First-principles data

| Crystal | Space group | Case | Method | Remark | Result |
|---|---|---|---|---|---|
| WMo₂Ru₅ | #42 | neutral Ru-on-W antisite defect (RuW), 32-atom cell, from the pure elements | PBEsol | - | formation energy 0.28 eV |
| ZrIBr₂ | #63 | neutral He in an interstitial position (Heᵢ), 32-atom cell | rVV10 | doubtful: the cells may differ in a second way, such as a distortion that only some of them made, so their differences needn't come from the stated change | electronic DOS in a window of about ±0.4 eV centered on the Fermi energy 0.626 states/eV per atom |
| layered LiNbO₂ | - | Ca-on-Li substitution (CaLi), 1 in 8 | PBEsol | - | substitutional energy 1.42 eV |
| ordered HfSSe₀.₂₅Te₀.₇₅ | #156 | Y-on-Hf substitution (YHf) (next to 3 S and 3 Se), 1 in 12 | r²SCAN+D3(BJ) | - | a-axis lattice constant 3.777 Å; lattice constant c 24.89 Å; average distance from the impurity site to the 6 nearest atoms 2.760 Å; relative variation of the volume per atom 0.027 % |
| Sn₂Si₆C₇Ge | #8 | - | PBEsol | - | electronic DOS in a window of about ±0.4 eV centered on the Fermi energy 0.087 states/eV per atom |
| Ba₂Pd₆BAs | #166 | P-on-B substitution (PB), 1 in 4 | HSE06 | - | electronic DOS in a window of about ±0.4 eV centered on the Fermi energy 0.388 states/eV per atom |
| Pb₂CdSnSe₄ | #10 | Cu-on-Cd substitution (CuCd), 1 in 4 | MACE-MPA-0 (machine-learned potential) | - | substitutional energy 0.96 eV |
| Sr3P2 | P-3m1 | - | PBEsol | - | directional harmonic mean hole mass ⟨1/m_h*⟩⁻¹ 0.349 m0 |